Computed values

Formula	Case	Theory	Remark	Result
bare Cu(111) surface	reaction [C2H3O2]* + CoCp(CO)2 → [C2H3O2]Co(C5H5)(CO)* + CO (CoCp(CO)2 = dicarbonyl(cyclopentadienyl)cobalt) at a full inhibitor layer of acetic acid (bound by AcOH → C2H3O2* + ½ H2; 6.7 per nm²), less one molecule per cell,, supercell area 1.48 nm², p_gas = 10 Pa	transition-state theory on r2SCAN+rVV10	not checked against measurements; its electronic state is in doubt; with estimated vibrations	Arrhenius parameter E_a for the rate constant from the adsorbed state at 250 °C 1.73 eV; log10 of the attempt frequency for reaction from the adsorbed state in s⁻¹ at 250 °C 12.6; lg(k/s⁻¹) for the reaction starting from the adsorbed state, 250 °C -4.1; log10 of the back-reaction rate constant in s⁻¹ at 250 °C 12.8; decadic logarithm of the reaction probability per incident molecule at 250 °C -15.7
H-terminated Si(110) (one H per top-layer Si atom)	reaction Si-H* + Ge2H6 → Si-GeH2(GeH3)* + H2, supercell area 1.25 nm², p_gas = 10 Pa	transition-state theory on r2SCAN+rVV10	this method missed its lab check on sticking probabilities; a lower path may exist; with estimated vibrations	log10 of the attempt frequency for reaction from the adsorbed state in s⁻¹ at 250 °C 12.6; lg(k/s⁻¹) for the reaction starting from the adsorbed state, 250 °C -11.3
Si-H/NH-terminated β-Si₃N₄(0001) (6.0 and 6.0 nm⁻², respectively)	reaction N-H* + RuCp2 → N-Ru(C5H5)* + CpH (RuCp2 = bis(cyclopentadienyl)ruthenium), supercell area 1.50 nm², p_gas = 10 Pa	transition-state theory on optB88-vdW//r2SCAN+rVV10	r2SCAN+rVV10 missed its lab check on sticking probabilities; other bonds change too; with estimated vibrations	log10 of net reaction events per site per second at 150 °C, disregarding competing reactions -26.4; log10 of net reaction events per site per second at 250 °C, disregarding competing reactions -21.4; log10 of net reaction events per site per second at 350 °C, disregarding competing reactions -17.9; log10 of net reaction events per site per second at 450 °C, disregarding competing reactions -15.4
bare Ir(111)	reaction Ru(EtCp)2 → Ru(EtCp)* + EtCp* (Ru(EtCp)2 = bis(ethylcyclopentadienyl)ruthenium) at a full inhibitor layer of (dimethylamino)trimethylsilane (bound by SiMe3(NMe2) → SiC5H14N* + ½ H2; 1.9 per nm²), less one molecule per cell,, 1.59 nm² cell, gas at 10 Pa	transition-state theory on r2SCAN+rVV10	not checked against measurements; from a constrained structure, not a true saddle; the product can fall back, so it assumes a further step that takes 1 s; with estimated vibrations	log10 of net reaction events per site per second at 150 °C, disregarding competing reactions 4.2; log10 of net reaction events per site per second at 250 °C, disregarding competing reactions 3.9; log10 of net reaction events per site per second at 350 °C, disregarding competing reactions 1.4
amorphous WO3 with 4.1 OH per nm² (a model of tungsten's native oxide), carrying the product of O-H* + RuCp2 → O-Ru(C5H5)* + CpH	reaction Ru(C5H5)* + H2 → RuH* + CpH, supercell area 1.46 nm², p_gas = 10 Pa	transition-state theory on r2SCAN+rVV10	not checked against measurements; one patch of a glass that a learned potential made; the precursor's own reaction is doubtful; with estimated vibrations	Arrhenius parameter E_a for the rate constant from the adsorbed state at 250 °C 1.10 eV; log10 of the attempt frequency for reaction from the adsorbed state in s⁻¹ at 250 °C 9.8; lg(k/s⁻¹) for the reaction starting from the adsorbed state, 250 °C -0.8; log10 of the back-reaction rate constant in s⁻¹ at 250 °C 4.9; k_B T² d ln k_des/dT for the gaseous product at 250 °C 3.32 eV; log10(ν_des / s⁻¹) of the gaseous product at 250 °C 18.2
TiN (100), bare	trihydrido(trimethylamine)aluminium adsorbed on a full inhibitor layer of butanethiol (bound by BuSH → C4H9S* + ½ H2; 5.6 per nm²), less one molecule per cell,, supercell area 1.78 nm², p_gas = 10 Pa	transition-state theory on optB88-vdW//r2SCAN+rVV10	not checked against measurements; its electronic state is in doubt; the adsorbed precursor has a lower state, perhaps behind a barrier; the reference layer relaxed to a lower form; with estimated vibrations	log10 θ_eq of the intact molecule at 250 °C, neglecting reactions -8.2
amorphous HfO2 with 6.7 OH per nm²	MoCl5 adsorbed on a full inhibitor layer of trimethoxy(propyl)silane (bound by Si(nPr)(OMe)3 + H* → SiC5H13O2* + CH4O; 2.5 per nm²), 1.19 nm² cell	HSE06-D3(BJ)//r2SCAN+rVV10	not checked against measurements; its electronic state is in doubt; one patch of a glass that a learned potential made	energy change on adsorption of the intact molecule (negative if bound) -0.58 eV
bare (010) surface plane of NiSi (Pnma indexing, shortest cell edge along b)	bis(ethylcyclopentadienyl)ruthenium adsorbed, A = 1.13 nm² per cell	rev-vdW-DF2//r2SCAN+rVV10	not checked against measurements; crowded by its periodic images; the adsorbed molecule has a nearly broken bond; the slab has a lower form	energy change on adsorption of the intact molecule (negative if bound) -1.96 eV
amorphous TiO₂ surface bearing 4.1 OH groups per nm²	reaction O-H* + Ru(EtCp)(dmpd) → O-Ru(dmpd)* + EtCpH (Ru(EtCp)(dmpd) = (2,4-dimethylpentadienyl)(ethylcyclopentadienyl)ruthenium), supercell area 1.46 nm², p_gas = 10 Pa	transition-state theory on optB88-vdW//r2SCAN+rVV10	r2SCAN+rVV10 missed its lab check on sticking probabilities; one patch of a glass that a learned potential made	log10 of net reaction events per site per second at 150 °C, disregarding competing reactions -10.2; log10 of net reaction events per site per second at 250 °C, disregarding competing reactions -5.0; log10 of net reaction events per site per second at 350 °C, disregarding competing reactions -2.7; log10 of net reaction events per site per second at 450 °C, disregarding competing reactions -2.0
hexagonal La₂O₃(0001) surface with a hydroxyl density of 10.0 OH/nm²	reaction [C6H6N]* + MoO2Cl2 → Cl* + [C6H6N]MoO2Cl at a full inhibitor layer of aniline (bound by aniline + OH* → C6H6N* + H2O; 3.3 per nm²), less one molecule per cell,, supercell area 1.20 nm², p_gas = 10 Pa	transition-state theory on r2SCAN+rVV10	not checked against measurements; from a constrained structure, not a true saddle; the products lie above the transition state; the slab has a lower form; the surface has many forms, and lower ones may exist; with estimated vibrations	log10 of net reaction events per site per second at 250 °C, disregarding competing reactions 4.2; log10 of net reaction events per site per second at 400 °C, disregarding competing reactions 4.2; log10 of net reaction events per site per second at 550 °C, disregarding competing reactions 4.1
bare Ru(0001) surface	reaction [C4H9S]* + Ru(acac)2(CO)2 → [C4H9S]Ru(acac)2(CO)* + CO (Ru(acac)2(CO)2 = bis(acetylacetonato)dicarbonylruthenium) at a full inhibitor layer of butanethiol (bound by BuSH → C4H9S* + ½ H2; 5.7 per nm²), supercell area 1.57 nm², p_gas = 10 Pa	transition-state theory on rev-vdW-DF2//r2SCAN+rVV10	not checked against measurements; from a constrained structure, not a true saddle; the final products' energy is unknown; with estimated vibrations	log10 of net reaction events per site per second at 150 °C, disregarding competing reactions -95.5; log10 of net reaction events per site per second at 250 °C, disregarding competing reactions -77.9; log10 of net reaction events per site per second at 350 °C, disregarding competing reactions -65.9
amorphous SiO₂ surface bearing 4.1 OH groups per nm²	reaction Ru(tmm)(CO)3 → Ru(tmm)(CO)2* + CO (Ru(tmm)(CO)3 = tricarbonyl(trimethylenemethane)ruthenium) at a full inhibitor layer of phenylphosphonic acid (bound by PhPO3H2 + OH* → PC6H6O3* + H2O; 3.4 per nm²), less one molecule per cell,, supercell area 1.45 nm², p_gas = 10 Pa	transition-state theory on ωB97M-V//r2SCAN+rVV10	not checked against measurements; a higher saddle may lie on the way; an upper limit; assumes that the by-product leaves freely; from a constrained structure, not a true saddle; one patch of a glass that a learned potential made; the constraint may raise the top; the final products' energy is unknown; the slab has a lower form; with estimated vibrations	log10 of net reaction events per site per second at 150 °C, disregarding competing reactions -25.9; log10 of net reaction events per site per second at 250 °C, disregarding competing reactions -21.2; log10 of net reaction events per site per second at 350 °C, disregarding competing reactions -18.1
clean CoSi₂(111) terminated by a Si-Co-Si trilayer	MoCl5 adsorbed on a full inhibitor layer of (dimethylamino)trimethylsilane (bound by SiMe3(NMe2) → SiC5H14N* + H*; 2.7 per nm²), less one molecule per cell,, supercell area 1.10 nm², p_gas = 10 Pa	transition-state theory on rev-vdW-DF2//r2SCAN+rVV10	not checked against measurements; the adsorbed precursor is ionized, so this holds only at about one per cell; with estimated vibrations	log10 θ_eq of the intact molecule at 400 °C, neglecting reactions -4.5
disordered RuO2 layer on Ru(0001), with 3.8 OH per nm² (a model of ruthenium's native oxide), carrying the product of O-H* + MoOCl4 → O-MoOCl3* + HCl	reaction MoOCl3* + H2 → MoHCl3(OH)*, 1.57 nm² cell	r2SCAN+rVV10	not checked against measurements; one patch of a glass that a learned potential made	energy barrier with respect to the adsorbed state 1.19 eV; apparent barrier (transition state vs. separated reactants) 1.07 eV; E(adsorbed products) − E(separated reactants) 0.24 eV
bare Mo(110)	reaction [C4H9S]* + Si(NCO)4 → NCO* + [C4H9S]Si(NCO)3 at a full inhibitor layer of butanethiol (bound by BuSH → C4H9S* + ½ H2; 5.9 per nm²), 1.54 nm² cell, gas at 10 Pa	transition-state theory on rev-vdW-DF2//r2SCAN+rVV10	not checked against measurements; from a constrained structure, not a true saddle; its electronic state is in doubt; the top may be a constrained point on the way into the layer; with estimated vibrations	Arrhenius parameter E_a for the rate constant from the adsorbed state at 250 °C 2.50 eV; lg(k/s⁻¹) for the reaction starting from the adsorbed state, 250 °C -16.5
bare C54 TiSi₂(001) surface	reaction C4H9S* + H2 → BuSH + H* at a full inhibitor layer of butanethiol (bound by BuSH → C4H9S* + H*; 5.1 per nm²), A = 1.57 nm² per cell	optB88-vdW//r2SCAN+rVV10	r2SCAN+rVV10 missed its lab check on layers' densities and losses; a higher saddle may lie on the way; the slab has a lower form	energy barrier with respect to the adsorbed state 0.84 eV; apparent barrier (transition state vs. separated reactants) 0.78 eV
amorphous InGaZnO₄ surface bearing 6.9 OH groups per nm²	reaction O-H* + Ru(EtCp)2 → O-Ru(EtCp)* + EtCpH (Ru(EtCp)2 = bis(ethylcyclopentadienyl)ruthenium) at a full inhibitor layer of aniline (bound by aniline + OH* → C6H6N* + H2O; 4.3 per nm²), A = 1.16 nm² per cell	r2SCAN+rVV10	one patch of a glass that a learned potential made; the slab has a lower form	reacting H-C distance at the transition state 1.10 Å; reacting Ru-O distance at the transition state 2.85 Å; reacting O-H distance at the transition state 2.03 Å; transition-state Ru···C separation, minimum of 5 reacting pairs 2.12 Å; TS Ru–C distance (reacting, longest of 5) 2.53 Å
amorphous Al2O3 with 7.2 OH per nm², carrying the product of O-H* + Ru(EtCp)(NC4H4) → O-Ru(EtCp)* + pyrrole	reaction Ru(EtCp)* + H2 → RuH(EtCp)* + H* (with that H on an atom that held the fragment), 1.11 nm² cell, gas at 10 Pa	transition-state theory on ωB97M-V//r2SCAN+rVV10	not checked against measurements; one patch of a glass that a learned potential made; the precursor's own reaction is doubtful; the reference surface relaxed to a lower form; the slab has a lower form	Arrhenius parameter E_a for the rate constant from the adsorbed state at 250 °C 1.17 eV; lg(k/s⁻¹) for the reaction starting from the adsorbed state, 250 °C 1.8; log10 of the back-reaction rate constant in s⁻¹ at 250 °C 12.3; log₁₀ of the forward reaction rate per surface site (s⁻¹) at 250 °C, back reaction ignored -6.5
clean distorted cubic-phase TaN(100)	tetrakis(dimethylamido)hafnium adsorbed on a full inhibitor layer of 3-hexyne (bound by hexyne → C6H9* + ½ H2; 3.2 per nm²), less one molecule per cell,, A = 1.54 nm² per cell	transition-state theory on rev-vdW-DF2//r2SCAN+rVV10	not checked against measurements; its electronic state is in doubt; the ideal slab's distortion is peculiar to this cell; with estimated vibrations	E_a(molecular desorption, 250 °C) in the Arrhenius rate law 0.76 eV; log10 of the molecular desorption rate constant in s⁻¹ at 150 °C 10.0; log10 of the molecular desorption rate constant in s⁻¹ at 250 °C 11.8; log10 of the molecular desorption rate constant in s⁻¹ at 350 °C 12.9
bare Co(0001) surface	tetraisopropoxohafnium adsorbed, A = 1.47 nm² per cell	optB88-vdW//r2SCAN+rVV10	not checked against measurements	energy change on adsorption of the intact molecule (negative if bound) -2.24 eV
bare Pt(111) surface	reaction Ru(acac)3 → C15H20O6Ru* + H* (by C-H scission; Ru(acac)3 = tris(acetylacetonato)ruthenium), A = 1.67 nm² per cell	rev-vdW-DF2//r2SCAN+rVV10	r2SCAN+rVV10 missed its lab check on barriers; its electronic state is in doubt	apparent barrier (transition state vs. separated reactants) -1.00 eV
a-MoO₃ surface (4.1 OH nm⁻²) representing the native oxide of molybdenum	H2 adsorbed on a full inhibitor layer of ethanol (bound by EtOH + OH* → C2H5O* + H2O; 3.4 per nm²), A = 1.46 nm² per cell	ωB97M-V//r2SCAN+rVV10	r2SCAN+rVV10 missed its lab check on layers' densities and losses; one patch of a glass that a learned potential made	energy change on adsorption of the intact molecule (negative if bound) -0.18 eV
bare W(110) surface	Mo(C6H6)2 adsorbed on a full inhibitor layer of butanethiol (bound by BuSH → C4H9S* + ½ H2; 6.1 per nm²), less one molecule per cell,, A = 1.48 nm² per cell	optB88-vdW//r2SCAN+rVV10	not checked against measurements; a structure isn't fully relaxed; the reference layer relaxed to a lower form	energy change on adsorption of the intact molecule (negative if bound) -0.66 eV
bare Rh(111)	reaction [C6H6N]* + Ru(tmm)(CO)3 → [C6H6N]Ru(tmm)(CO)2* + CO (Ru(tmm)(CO)3 = tricarbonyl(trimethylenemethane)ruthenium) at a full inhibitor layer of aniline (bound by aniline → C6H6N* + ½ H2; 3.0 per nm²), less one molecule per cell,, 0.99 nm² cell	r2SCAN+rVV10	not checked against measurements; from a constrained structure, not a true saddle; r2SCAN+rVV10's magnetism here may be an artefact	apparent barrier (transition state vs. separated reactants) -0.45 eV; energy barrier with respect to the adsorbed state 0.39 eV
H-terminated Si₀.₅Ge₀.₅(100)-(2×1) (one H per dimer atom)	reaction MoCl5 → MoCl4* + Cl* (opening one of the surface's Si-Ge bonds), A = 1.22 nm² per cell	r2SCAN+rVV10	not checked against measurements; one random arrangement of the alloy; other bonds change too	E(adsorbed products) − E(separated reactants), with the surface annealed -1.14 eV
wz-CoO(0001) with 5.7 bridging OH nm⁻², as a model of the native oxide on cobalt	reaction [C4H9O3P]H* + MoO2Cl2 → [C4H9O3P]MoOCl2(OH)* at a full inhibitor layer of butylphosphonic acid (bound by BuPO3H2 → PC4H10O3* + H*; 2.8 per nm²), A = 1.40 nm² per cell	r2SCAN+rVV10	-	Bader charge of the reacting H atom at the transition state 0.64 e; Bader charge of the reacting Mo atom at the transition state 2.53 e